Computed values

| Compound | Functional | Remark | Energy difference between substitutional In and the most stable state of In there [eV] | Energy of the In–vacancy pair on the Rh lattice sites above the In ground-state configuration there [eV] |
|---|---|---|---|---|
| In diffusion in fcc Rh (bulk) | RPBE | the same calculation in r2SCAN missed its lab check | 0.00 | 1.43 |